Computed values

hexagonal lanthana, Ge atom occupying a La lattice site (Ge(La)), charge 0, spin 1/2, about C3v symmetry, nucleus: La with 7 O at 2.38 to 2.76 Å, 5.22 Å from the atom with the most spin, mean of 3 alike; r²SCAN on HSE06 geometries (remark: this charge is never the stable one; the isotropic part lacks core polarization); isotropic part of the ¹³⁹La hyperfine tensor 9.30 MHz; anisotropic ¹³⁹La hyperfine coupling constant b (A∥ = a + 2b) 0.19 MHz
ordered Hf0.5Zr0.5O2 (space group Pc), La–Si complex (La(Zr)–Si(Hf)), polar orthorhombic phase, Hf and Zr in alternate (001) planes, charge 0, spin 1/2, about C1 symmetry, nucleus: La with 8 O at 2.31 to 2.72 Å, part of the defect, 4.41 Å from the atom with the most spin; HSE06 (remark: a lower, rearranged state exists; the isotropic part lacks core polarization); isotropic part of the ¹³⁹La hyperfine tensor -0.51 MHz; anisotropic ¹³⁹La hyperfine coupling constant b (A∥ = a + 2b) 0.23 MHz